Calculated properties

| formula | space group | method | result |
|---|---|---|---|
| LaBi2SbO6 | Cmc21, no. 36 | PBEsol, for one domain at 0 K | magnitude of d33 along [001] 4.3 pC/N |
| NaScCu2P2 | P-3m1, no. 164 | r²SCAN | cell volume per atom 16.9 A^3/atom |